{"compound": "Ag₃Pd", "space_group": "Pm-3m", "system": "neutral Ag monovacancy, 32-atom cell", "method": "PBEsol", "density of states within about 0.4 eV of the Fermi level [states/eV per atom]": 0.294}
{"compound": "ordered Hf₀.₅Ti₀.₅SSe", "space_group": "Cm", "system": "isolated sheet, 1 layer", "method": "LDA", "remark": "doubtful: it includes the strain energy of another functional's geometry", "formation energy [eV/atom]": -1.40}
{"compound": "ordered Cd₀.₅Zn₀.₅Se₀.₇₅Te₀.₂₅", "space_group": "Pmm2", "system": "Se-site P (site 2 of 2), 1 in 12", "method": "r2SCAN", "remark": "doubtful: it includes the strain energy of another functional's geometry", "substitution energy [eV]": 1.95}
{"compound": "TiCrSi2", "space_group": "Imm2", "system": "(100) surface, 7.4 Å film", "method": "PBEsol", "remark": "doubtful", "work function [eV]": 3.78}
{"compound": "rutile tin dioxide", "space_group": "P4₂/mnm", "system": "(100) face, 7.1 Å film", "measured": "bulk SnO2 (P42/mnm): band gap 3.5 eV (approximate)", "method": "HSEsol", "calculated band gap [eV]": 2.97}
{"compound": "Al2O3", "space_group": "R-3", "measured": "Al2O3 (α (sapphire), R-3c): band gap 8.8 eV", "method": "PBEsol", "calculated widest gap near the Fermi level [eV]": 5.811, "calculated gap between filled and empty levels [eV]": 5.811}
{"compound": "ordered MoS₀.₅Se₁.₅", "space_group": "P-3m1", "system": "neutral S self-interstitial, 36-atom cell, from the pure elements", "method": "PBE+D3(BJ)", "formation energy [eV]": 1.51}
{"compound": "Fe2P-type Pt₂Ge", "system": "(10-10) face, 11.8 Å film", "method": "PBE", "work function [eV]": 5.00}
{"compound": "Rb₄TiSe₄", "space_group": "P-43m", "system": "neutral Rb self-interstitial, 36-atom cell, from the pure elements", "method": "PBEsol", "formation energy [eV]": 0.87}
{"compound": "ordered Hf₀.₅Zr₀.₅O₂", "space_group": "I4₁/a", "system": "(110) face, 5.4 Å film", "method": "PBEsol", "ionization energy [eV]": 5.29}
{"compound": "ordered In₀.₄Al₀.₆P", "space_group": "Imm2", "method": "PBEsol", "lattice constant a [Å]": 3.979, "lattice constant b [Å]": 19.89, "lattice constant c [Å]": 5.624, "density [g/cm³]": 3.474, "mean distance to the nearest neighbour [Å]": 2.399, "shortest distance between two atoms [Å]": 2.366}
{"compound": "MgCdS2", "space_group": "P3m1", "system": "Se substituting for S (next to 1 Cd and 3 Mg), 1 in 18", "method": "SCAN", "remark": "doubtful: it includes the strain energy of another functional's geometry", "substitution energy [eV]": 0.37}
{"compound": "NiZnSn₈", "space_group": "C222", "method": "PET-OMat-S (machine-learned potential)", "volume [Å³/atom]": 24.7}
{"compound": "TiHfNbC₃", "space_group": "P3m1", "system": "Hf-site Zr, 11.1% Zr", "method": "PBE", "density of states within about 0.4 eV of the Fermi level [states/eV per atom]": 0.265}
{"compound": "Mo₂WS₃Te₃", "system": "isolated sheet", "method": "r2SCAN", "remark": "doubtful", "electron affinity [eV]": 4.88}
{"compound": "β-silicon nitride", "system": "(0001) face, 4.4 Å film", "measured": "bulk Si3N4 (amorphous): band gap 5.0 eV (298 K)", "method": "HSE06@PBE", "calculated band gap [eV]": 2.60}